clean Co(0001) surface, surface Co atom (bonded to 9 Co, and to C and W of the adsorbate; level with the adsorbate-free surface's top heavy atom) beside the adsorbed product of the step W(CO)5* → W(CO)4* + CO* (earlier: W(CO)6 dissociates at its bond to CO), surface concentration Γ = 1.19 nm⁻² by r2SCAN ΔSCF on r2SCAN+rVV10 geometries (remark: its lab check passed, but had no case like this; its calibration, in a metal, may not carry over; the product may have lower forms; about the mean of a spin-split line) -> Co 2p3/2 core-level binding energy relative to E<sub>F</sub> (calibrated against one experimental peak) 778.42 eV